Simulation summary

PET-OMAD-S (machine-learned potential) run on AlGaNAs (P1) finished: configurational energy relative to the ordered Cm structure containing 67% unlike pairs = -0.142 meV atom⁻¹
PBE run on VW (Cmmm) (remark: without LO-TO splitting) finished: highest phonon wavenumber at q = 0 (without LO–TO splitting) = 273 cm⁻¹
r2SCAN run on α-quartz SiO2 (P3_121), +1.5% (0001) biaxial strain, out-of-plane dimension fixed finished: theoretical band gap = 6.14 eV; vs expt.: unstrained SiO2 (quartz, P3121): band gap = 9.0 eV (approximate)
PBE run on Mg3CuCl8, 2D sheet, biaxial in-plane strain ε = +0.8% finished: total magnetic moment per atom = 0.08 Bohr magnetons per atom
PBEsol run on Cu2H2OS (Pm), +1.6% (001) biaxial strain, out-of-plane dimension fixed finished: theoretical band gap = 0.00 eV
PET-OMAD-S (machine-learned potential) run on ordered Mg0.25Zn0.75O (I-42m), biaxial ε∥ = +2.4%, (001) plane finished: volume = 11.9 Å³ per atom
PBE+D3(BJ) run on trigonal Se, biaxial ε∥ = -1%, (0001) plane finished: energy relative to the unstrained structure = 0.571 meV atom⁻¹, average in-plane normal stress (+ tensile, − compressive) = -0.318 GPa
r2SCAN run on NaLiMg2F6 (Amm2), at 2.5 gigapascals finished: longest Na–neighbour distance in the first coordination sphere = 2.547 Å, (V − V0)/V0 = -3.163 %
optB88-vdW run on 3R-NbSe2, biaxial ε∥ = -3%, (0001) plane finished: N(E) within ~0.2 eV of EF = 0.901 states/eV per atom, average band velocity magnitude at EF = 2.417 10⁵ m/s, energy relative to the unstrained structure = 23.56 meV atom⁻¹, average in-plane normal stress (+ tensile, − compressive) = -5.794 GPa
Stillinger-Weber (force field) run on CdZn3STe3 (Pm), biaxial ε∥ = +2%, (001) plane finished: volume = 27.9 Å³ per atom
PBEsol run on W3MoS4Se4 (P3m1), -3% (0001) biaxial strain, out-of-plane dimension fixed finished: mh* (harmonic average over directions) = 0.926 m0
PBEsol run on Ti3Fe6Sn2C (P-3m1) finished: a-axis lattice constant = 4.116 Å, unit-cell parameter c = 9.901 Å, D_calc = 8.325 g/cm^3, mean NN distance = 2.291 Å